Crystal, Case, Theory, Remark, "Log10 of the rate of crossing the barrier in s⁻¹ (from the gas at 1 Torr, per free site, 25 °C)", "Log10 of the rate of crossing the barrier in s⁻¹ (from the gas at 1 Torr, per free site, 250 °C)", "Log10 of the rate of crossing the barrier in s⁻¹ (from the gas at 1 Torr, per free site, 600 °C)", "Log10 of the rate constant of crossing the barrier in s⁻¹ (from the adsorbed state, 25 °C)"
Si(111):CH3 (one CH3 bound to each first-layer Si), "etch step (*Si)3Si(CH3) + HF(g) → (*Si)2SiF(CH3) + *SiH (HF breaking the Si-Si back bond), A_cell = 1.15 nm²", transition-state theory on rev-vdW-DF2//r2SCAN+rVV10, r2SCAN+rVV10 missed its lab check on barriers; a lower path may exist, -31.7, -16.9, -8.9, -24.7